DFT results

baddeleyite (zirconia), strontium substituting for zirconium, net spin 0 μB at charge 0 and 1 μB at charge -1, in a metastable form at charge 0 / HISS (remark: one charge is never the lowest (negative U); this method missed its lab check) / (0/-1) charge transition level above the VBM 1.91 eV / (0/-1) charge transition level below the CBM 4.23 eV
H-passivated Si(100)-2×1 (one H on every dimer atom) after an uptake of 5.1 HCl/nm², recoil ejection of Cl from the surface, kick along the outward normal to the Cl atom, which has 1 Cl-Si bond to the surface and is outermost, 1.18 nm² cell at 0 K, one trajectory after a recoil of 4.585 eV, the departing fragment being the kicked atoms with any ligands that hung on them, less any that have broken away / r2SCAN molecular dynamics / rise of the departing fragment at 10.37 fs 0.51 Å / rise of the departing fragment at 22.62 fs 1.03 Å / rise of the departing fragment at 38.02 fs 1.56 Å / rise of the departing fragment at 60.02 fs 2.01 Å / rise of the departing fragment at 123.82 fs 2.50 Å / rise of the departing fragment at 233.82 fs 3.02 Å
the reaction MoO2Br2* → MoO2Br* + Br* on Si-terminated Mo3Si(110) precovered with 17.7 Mo per nm², 1.35 nm² cell / harmonic transition-state theory on RPBE//rev-vdW-DF2 (remark: may be too fast, as any rise to the separated fragments isn't counted) / base-10 logarithm of the reactive sticking coefficient at 300 °C 0.0
3R-molybdenum disulfide, manganese substituting for molybdenum / HSE06 hybrid DFT (remark: less sure for a partly filled d or f shell; a charge may not be stable; this method missed its lab check) / (-1/-2) charge transition level above the VBM 1.08 eV / (-1/-2) charge transition level below the CBM 0.22 eV
lone Co adatom on stepped Au(111) at the B step (triangular microfacet) / transition-state theory on PBEsol with r2SCAN+rVV10's prefactor (remark: the same calculation in r2SCAN+rVV10 missed its lab check on barriers) / step-edge diffusion hop rate per path along the lower side of the step at 25 °C 3.6e+06 s⁻¹ / step-edge diffusion hop rate per path along the lower side of the step at 100 °C 5.4e+07 s⁻¹ / step-edge diffusion hop rate per path along the lower side of the step at 250 °C 1.2e+09 s⁻¹ / step-edge diffusion hop rate per path along the lower side of the step at 400 °C 6.6e+09 s⁻¹
ordered Hf$_{0.5}$Zr$_{0.5}$O$_{2}$ (Pc, #7), carbon substituting for oxygen, on the O site with 2 Hf + 2 Zr neighbours at a mean 2.19 Å, net spin 0 μB at charge +4 and 1 μB at charge +3, in a metastable form at charge +4 / HSE06 hybrid DFT (remark: it has rearranged away from the named sites; such barriers missed their lab check, and real ones can be far lower) / nonradiative electron capture barrier in the Marcus approximation, charge state +4 before capture 0.47 eV
the reaction SiH2Cl2* → SiHCl2* + H* on Ru/Si-terminated CsCl-type RuSi(110) precovered with 6.2 CO per nm², 0.97 nm² cell / r2SCAN+rVV10//rev-vdW-DF2 (remark: not checked against measurements) / reaction energy with each species adsorbed separately -0.45 eV
Au/Cu(100) (single adatom, 1.5% biaxial tensile strain) / transition-state theory on r2SCAN+rVV10 (remark: not checked against measurements) / Γ$_{hop}$ per path in the easiest direction at 25 °C 37 s⁻¹ / Γ$_{hop}$ per path in the easiest direction at 100 °C 5400 s⁻¹ / Γ$_{hop}$ per path in the easiest direction at 250 °C 1.6e+06 s⁻¹ / Γ$_{hop}$ per path in the easiest direction at 400 °C 3.6e+07 s⁻¹